ZnBe4Te5 (R3m), interstitial H
functional: the study of a defect (r2SCAN, against HSE06's band edges)
E_f(defect) at E_F = (E_V + E_C)/2 for the most favorable chemical potentials: 1.53 eV

tetragonal Cu2Be3O5 (I-4m2, tetragonal)
functional: r2SCAN+U
net magnetization: 0.0 μ_B/atom

triclinic Rb4Ba4TiNb2WO15(O2) (P1, triclinic)
functional: r2SCAN
bulk modulus B: 50 GPa

rhombohedral Ca4TiSn3O12 (R-3, rhombohedral)
functional: r2SCAN
volume: 13 Å³ per atom

trigonal HgCd5Te6 (P31m, trigonal), (11-20) slab
functional: r2SCAN+rVV10
surface formation energy: 0.3 J m-2

TiMo7N12 (Cm), (11-3) surface
functional: PBEsol
surface formation energy: 2.0 J m-2

ZnWN2 (P63mc)
functional: r2SCANh
formation energy: -0.4 eV/atom

monoclinic MnCoSi2 (P21, monoclinic), (001) slab
functional: r2SCAN
surface formation energy: 1.9 J m-2

trigonal KLa7Pt2Rh2Te6 (P-3m1, trigonal)
functional: r2SCAN+rVV10
net magnetization: 0.0 μ_B/atom

orthorhombic Hf10PdZn3Pb2 (Amm2, orthorhombic)
functional: r2SCAN+rVV10
volume: 21 Å³ per atom

tetragonal Tl2HgSiS4 (I-42m, tetragonal)
functional: G0W0 with spin-orbit coupling
calculated electronic band gap: 2.0 eV

orthorhombic Li2ThTe3 (Fddd, orthorhombic), (010) slab
functional: r2SCAN
surface formation energy: 0.3 J m-2